Simulation summary

zinc-blende Si0.5Ge0.5(110) (space group F-43m, cubic), H-capped slab of thickness 11.8 Å by HSE06@PBE → computed electronic band gap 1.56 eV; vs measured: Si0.5Ge0.5 (alloy, amorphous): optical gap 1.45 eV (film, hydrogenated a-Si,Ge:H, about 50 at.% Ge, glow discharge, Tauc plot)
Ga2CS (space group P3m1, trigonal), Cd atom occupying a Ga lattice site (CdGa) (3-fold site), (0001) biaxial strain ε_∥ = +2% (ordered-cell indexing), 1 of 18 sublattice sites by DFT-PBEsol → computed widest gap in the density of states around E_F 0.529 eV, computed energy gap between occupied and unoccupied states 0.000 eV
ordered AlSe0.5S0.5, neutral Al on the Se site (AlSe) in a sheet, relative to the pure elements, supercell of 36 atoms by rSCAN (remark: doubtful: it includes the strain energy of another functional's geometry) → formation energy E_f 4.54 eV
ordered WS0.5Se1.5 (space group P-6m2, hexagonal), neutral Se on the W site (SeW) (site 1 of 3), relative to the pure elements, supercell of 36 atoms by PET-OMAD-S (machine-learned potential) (remark: doubtful: it includes the strain energy of another functional's geometry) → formation energy E_f 4.41 eV
NbMoSe2Te2 (space group P-6m2, hexagonal), neutral vacancy on the Mo sublattice (VMo), relative to the pure elements, supercell of 24 atoms by PET-OMAD-S (machine-learned potential) (remark: doubtful: it includes the strain energy of another functional's geometry) → formation energy E_f 2.90 eV
Ti2HfCN2 (space group Immm, orthorhombic) by DFT-PBE → volume 10.6 A^3/atom
VAl (space group P4/mmm, tetragonal) by SCAN → DOS within ~0.2 eV of E_F 0.597 states/eV per atom, Fermi velocity averaged over the Fermi surface 3.966 10⁵ m/s
ordered GaTe0.5Se0.5 (space group P63mc, hexagonal) by PBE+D3(BJ) → unit-cell parameter a 3.935 angstrom, lattice parameter c 16.37 angstrom